Simulation summary

Task: estimate the GGA-PBEsol result for GeSi4 (R3m) (+3.38% shear strain between [11-20] and [1-100]).
Answer: strain-induced change in total energy 4.653 meV atom⁻¹ and shear stress 2.147 GPa

Task: estimate the PET-OMat-S (machine-learned potential) result for ThPt2Ge2 (P4/nmm) (+2% biaxial strain in the (001) plane, other dimensions held).
Answer: strain-induced change in total energy 13.41 meV atom⁻¹ and half-trace of the in-plane stress tensor (compression negative) 5.244 GPa

Q: What does PBE+D3 give for InGa2AlSb4 (R3m) (-1% biaxial strain in the (11-20) plane)?
A: The strain-induced change in total energy is 1.880 meV atom⁻¹ and the half-trace of the in-plane stress tensor (compression negative) is -0.988 GPa.

Task: estimate the PBE+D3(BJ) result for In3AlAs4 (R3m) (-1.6% biaxial strain in the (0001) plane).
Answer: strain-induced change in total energy 5.277 meV atom⁻¹ and half-trace of the in-plane stress tensor (compression negative) -1.996 GPa

Q: What does MACE-MPA-0 (machine-learned potential) give for TiO2 (P3_121) (+3.6% biaxial strain in the (0001) plane)?
A: The strain-induced change in total energy is 6.888 meV atom⁻¹ and the half-trace of the in-plane stress tensor (compression negative) is 1.195 GPa.

Q: What does GGA-PBEsol give for Cd2GeSiO6 (R3) (+1.6% uniaxial strain along [0001])?
A: The strain-induced change in total energy is 1.743 meV atom⁻¹ and the uniaxial stress σ (positive in tension) is 3.244 GPa.

Q: What does PET-OMat-S (machine-learned potential) give for SnGeSi14 (P-42m) (-0.8% biaxial strain in the (001) plane)?
A: The strain-induced change in total energy is 1.300 meV atom⁻¹ and the half-trace of the in-plane stress tensor (compression negative) is -1.224 GPa.

Task: estimate the MACE-MPA-0+D3(BJ) (machine-learned potential) result for BrF3 (Cmc21) (+0.5% biaxial strain in the (001) plane).
Answer: strain-induced change in total energy 0.029 meV atom⁻¹ and half-trace of the in-plane stress tensor (compression negative) 0.053 GPa

Q: What does PET-OMat-S+D3(BJ) (machine-learned potential) give for Al4TeSe2S (P3) (+2% biaxial strain in the (0001) plane)?
A: The strain-induced change in total energy is 6.424 meV atom⁻¹ and the half-trace of the in-plane stress tensor (compression negative) is 1.980 GPa.

Task: estimate the DFT-LDA result for CdZnO2 (P3m1) (+4.5% shear strain between [0001] and [1-100]) (remark: doubtful: it includes the strain energy of another functional's geometry).
Answer: strain-induced change in total energy 2.314 meV atom⁻¹

Task: estimate the GGA-PBE result for InAlAsP (Pmm2) (+1% uniaxial strain along [100]).
Answer: strain-induced change in total energy 0.707 meV atom⁻¹ and uniaxial stress σ (positive in tension) 0.922 GPa

Q: What does PET-OMAD-S (machine-learned potential) give for MgGaAlO4 (Imma) (+1.5% biaxial strain in the (001) plane)?
A: The strain-induced change in total energy is 3.111 meV atom⁻¹ and the half-trace of the in-plane stress tensor (compression negative) is 3.230 GPa.

Task: estimate the GFN1-xTB (tight binding) result for Sn4GeSi7 (Pm) (-3% biaxial strain in the (001) plane).
Answer: strain-induced change in total energy 21.05 meV atom⁻¹ and half-trace of the in-plane stress tensor (compression negative) -4.451 GPa

Task: estimate the DFT-LDA result for ScGaN2 (R-3m) (+1% biaxial strain in the (0001) plane, other dimensions held).
Answer: strain-induced change in total energy 3.677 meV atom⁻¹ and half-trace of the in-plane stress tensor (compression negative) 5.693 GPa

Q: What does MEAM (force field) give for MnFe3 (Pmm2) (-1.6% biaxial strain in the (010) plane)?
A: The strain-induced change in total energy is 5.312 meV atom⁻¹ and the half-trace of the in-plane stress tensor (compression negative) is -4.642 GPa.

Q: What does r²SCAN give for Hf3TiN4 (Pm-3m) (+3% biaxial strain in the (001) plane) (remark: doubtful)?
A: The strain-induced change in total energy is 35.12 meV atom⁻¹.